Simulation summary

[HSE06 on r²SCAN geometries] non-crystalline Ga-Zn oxide of metal composition Ga:Zn = 5:1, Ga atom (bonded to 4 O; 3.86 Å from the defect) at interstitial H (charge -1; as H on metal; nearest metals Ga at 1.6 Å, Zn at 2.0 Å, Ga at 3.1 Å, Zn at 3.1 Å and Zn at 3.2 Å) (remark: such values missed their lab check; a learned potential made the glass; usually not the lowest form at this charge; includes a lasting rearrangement of the glass): ⁷¹Ga NMR quadrupolar coupling parameter C_Q = 23.7 MHz
[r2SCAN] amorphous indium gallium zinc oxide with an atomic ratio of In:Ga:Zn = 2:3:1, Ga atom (bonded to 4 O at 1.84 to 1.92 Å) (the lower in coupling of 2 such), quenched sample no. 6, free of defects (remark: such values missed their lab check; a learned potential made the glass): ⁷¹Ga NMR quadrupolar coupling parameter C_Q = 20.0 MHz, quadrupolar asymmetry = 0.41
[r2SCAN] amorphous indium gallium zinc oxide with an atomic ratio of In:Ga:Zn = 3:2:1, Ga atom (bonded to 5 O at 1.86 to 2.30 Å), quenched sample no. 3, free of defects (remark: such values missed their lab check; a learned potential made the glass): ⁷¹Ga NMR quadrupolar coupling parameter C_Q = 12.1 MHz, quadrupolar asymmetry = 0.88
[HSE06 on r²SCAN geometries] amorphous indium gallium zinc oxide with an atomic ratio of In:Ga:Zn = 4:2:3, Ga atom (bonded to 4 O; 2.44 Å from the defect) at an O vacancy with one H 2.2 Å away (charge -1; as H on metal; the missing O was bonded to 2 In and 2 Ga; the metals nearest to the vacant site are In at 1.5 Å, Zn at 1.7 Å, In at 2.3 Å, Ga at 2.8 Å and Ga at 3.7 Å) (remark: such values missed their lab check; a learned potential made the glass; metals trap two of the electrons, and in HSE06 such forms are almost never as stable as charge +1): ⁷¹Ga NMR quadrupolar coupling parameter C_Q = 20.4 MHz
[LAK on r²SCAN geometries] non-crystalline Ga-Zn oxide of metal composition Ga:Zn = 1:5, Ga atom (bonded to 4 O; 2.49 Å from the defect) at an O vacancy holding two H (charge +2; as one H on metal and a hydroxyl; the missing O was bonded to 4 Zn; nearest metals Zn at 1.9 Å, Zn at 2.0 Å, Zn at 2.4 Å, Zn at 2.7 Å and Zn at 3.5 Å) (remark: such values missed their lab check; a learned potential made the glass; the sign means little, as η is near 1): ⁷¹Ga NMR quadrupolar coupling parameter C_Q = 14.6 MHz
[HSE06 on r²SCAN geometries] amorphous indium gallium zinc oxide with an atomic ratio of In:Ga:Zn = 1:4:1, Ga atom (bonded to 4 O at 1.82 to 1.88 Å) (the lower in coupling of 2 such), quenched sample no. 5, free of defects (remark: such values missed their lab check; a learned potential made the glass): ⁷¹Ga NMR quadrupolar coupling parameter C_Q = -8.9 MHz
[HSE06 on r²SCAN geometries] amorphous indium gallium zinc oxide with an atomic ratio of In:Ga:Zn = 1:1:2, Ga atom (bonded to 4 O; 3.61 Å from the defect) at an O vacancy holding one H (charge -1; as H on metal; the missing O was bonded to 1 In and 3 Zn; nearest metals Zn at 1.7 Å, In at 1.8 Å, Zn at 2.2 Å, Zn at 2.5 Å and Zn at 3.5 Å) (remark: such values missed their lab check; a learned potential made the glass; it may ionize in a larger cell; metals trap two of the electrons, and in HSE06 such forms are almost never as stable as charge +1): ⁷¹Ga NMR quadrupolar coupling parameter C_Q = -17.2 MHz
[LAK on r²SCAN geometries] amorphous indium gallium zinc oxide with an atomic ratio of In:Ga:Zn = 1:3:6, Ga atom (bonded to 4 O; 3.79 Å from the defect) at an O vacancy (charge +2; the missing O was bonded to 2 Ga and 1 Zn; nearest metals Ga at 1.8 Å, Zn at 1.9 Å, Ga at 2.7 Å, In at 3.1 Å and Zn at 3.1 Å) (remark: such values missed their lab check; a learned potential made the glass): ⁷¹Ga NMR quadrupolar coupling parameter C_Q = -15.7 MHz
[HSE06 on r²SCAN geometries] amorphous In-Ga oxide (In:Ga = 1:1), Ga atom (bonded to 4 O at 1.85 to 1.89 Å), defect-free, quenched sample 7 (remark: such values missed their lab check; a learned potential made the glass): ⁷¹Ga NMR quadrupolar coupling parameter C_Q = -10.9 MHz
[LAK on r²SCAN geometries] non-crystalline Ga-Zn oxide of metal composition Ga:Zn = 2:1, Ga atom (bonded to 4 O; 2.71 Å from the defect) at interstitial H (charge -1; as a hydroxyl; nearest metals Ga at 2.5 Å, Zn at 2.5 Å, Ga at 2.5 Å, Ga at 2.7 Å and Ga at 2.8 Å) (remark: such values missed their lab check; a learned potential made the glass; metals trap two of the electrons): ⁷¹Ga NMR quadrupolar coupling parameter C_Q = -13.7 MHz
[r2SCAN] non-crystalline Ga-Zn oxide of metal composition Ga:Zn = 1:1, Ga atom (bonded to 4 O at 1.82 to 1.87 Å), quenched sample no. 7, free of defects (remark: such values missed their lab check; a learned potential made the glass): ⁷¹Ga NMR quadrupolar coupling parameter C_Q = 8.7 MHz, quadrupolar asymmetry = 0.69
[HSE06 on r²SCAN geometries] amorphous indium gallium zinc oxide with an atomic ratio of In:Ga:Zn = 5:1:6, Ga atom (bonded to 4 O; 3.80 Å from the defect) at an O vacancy holding two H (charge +2; as one H on metal and a hydroxyl; the missing O was bonded to 4 Zn; nearest metals Zn at 1.9 Å, Zn at 1.9 Å, Zn at 2.0 Å, Zn at 2.0 Å and Ga at 3.6 Å) (remark: such values missed their lab check; a learned potential made the glass): ⁷¹Ga NMR quadrupolar coupling parameter C_Q = -10.6 MHz
[r2SCAN] amorphous In-Ga-Zn oxide (In:Ga:Zn = 2:1:3), Ga atom (bonded to 4 O; 3.08 Å from the defect) at an O vacancy holding one H (charge -1; as H on metal; the missing O was bonded to 2 In and 1 Ga; nearest metals Ga at 2.0 Å, In at 2.4 Å, In at 2.4 Å, Zn at 3.1 Å and Ga at 3.1 Å) (remark: such values missed their lab check; a learned potential made the glass; it may ionize in a larger cell; metals trap two of the electrons, and in HSE06 such forms are almost never as stable as charge +1; includes a lasting rearrangement of the glass): ⁷¹Ga NMR quadrupolar coupling parameter C_Q = 14.9 MHz, quadrupolar asymmetry = 0.34
[HSE06 on r²SCAN geometries] non-crystalline In-Ga oxide of metal composition In:Ga = 2:1, Ga atom (neighbours O at 1.85, 1.87 and 1.87 Å; H at 1.58 Å; nearest metal Ga at 2.88 Å; 1.58 Å from the defect) at interstitial H (charge -1; as H on metal; nearest metals Ga at 1.6 Å, In at 2.3 Å, In at 2.9 Å, In at 3.5 Å and In at 3.6 Å) (remark: such values missed their lab check; a learned potential made the glass; usually not the lowest form at this charge; includes a lasting rearrangement of the glass): ⁷¹Ga NMR quadrupolar coupling parameter C_Q = -23.1 MHz, quadrupolar asymmetry = 0.52
[HSE06 on r²SCAN geometries] non-crystalline In-Ga oxide of metal composition In:Ga = 1:5, Ga atom (bonded to 5 O; 3.17 Å from the defect) at an O vacancy holding two H (charge 0; as two H on metals; the missing O was bonded to 1 In and 2 Ga; nearest metals Ga at 1.6 Å, Ga at 2.1 Å, In at 2.4 Å, Ga at 3.2 Å and Ga at 3.6 Å) (remark: such values missed their lab check; a learned potential made the glass): ⁷¹Ga NMR quadrupolar coupling parameter C_Q = -13.0 MHz
[r2SCAN] non-crystalline In-Ga oxide of metal composition In:Ga = 1:2, Ga atom (bonded to 4 O; 3.84 Å from the defect) at an O vacancy holding one H (charge +1; as H on metal; the missing O was bonded to 1 In and 2 Ga; nearest metals Ga at 1.8 Å, Ga at 1.9 Å, In at 2.1 Å, Ga at 3.0 Å and Ga at 3.3 Å) (remark: such values missed their lab check; a learned potential made the glass): ⁷¹Ga NMR quadrupolar coupling parameter C_Q = -17.3 MHz, quadrupolar asymmetry = 0.60